Hf4Zr2GaSb2 [Amm2]
functional: PET-MAD-S 1.6 (machine-learned potential)
Voigt–Reuss–Hill shear modulus: 50.80 GPa
Hill-averaged Young's modulus: 131.9 GPa
highest Gamma-point phonon wavenumber of the calculated cell: 259.7 cm-1
energy of mixing ΔE_mix (reference states: Hf6GaSb2 and Zr6GaSb2, both in space group P-62m): -30.09 meV atom⁻¹
Poisson's ratio (Hill): 0.298
longitudinal sound speed in the polycrystalline material: 4.125 km s⁻¹

AgCu2(110) [I4/mmm], d_slab = 3.8 Å
functional: HSE06
calculated bandgap: 0.00 eV

silica [I-42d], substitutional Cd on the Si site, 1 of 16 replaced
functional: HSE06
remark: doubtful: it includes the strain energy of another functional's geometry
ΔE_sub: 12.06 eV

fluorite-type PtSn2 [Fm-3m], substitutional Be on the Pt site, 1 of 8 replaced
functional: r2SCAN
ΔE_sub: 2.42 eV

Sr4In3AuN4 [I4mm]
functional: vdW-DF-C09
remark: doubtful: it includes the strain energy of another functional's geometry
energy of mixing ΔE_mix (reference states: SrInN and SrAuN, both in space group P4/nmm): -30.88 meV atom⁻¹

NaNpCO5(100) [Pmn2_1], d_slab = 12.2 Å
functional: HSEsol
net magnetic moment μ: 0.25 μB/atom

Sc2Ge(001) [P4/nmm], d_slab = 22.3 Å
functional: r2SCAN
calculated bandgap: 0.00 eV

half-Heusler ZrNiGe [F-43m]
functional: HSE06
average volume per atom: 16.6 A^3/atom

CsIrS2(11-20) [P6_3/mmc], d_slab = 7.5 Å
functional: PBEsol
surface energy: 0.71 J/m^2

Ti6C2N(100) [P4_2/mnm], d_slab = 7.4 Å
functional: PBEsol
vacuum work function: 2.99 eV

ordered Sc0.5Al0.5N(11-20) [P3m1], d_slab = 6.6 Å
functional: HSE06
calculated lowest direct bandgap: 3.378 eV

VSnO4(110) [I4_1md], d_slab = 4.6 Å
functional: GAM
vacuum work function: 5.47 eV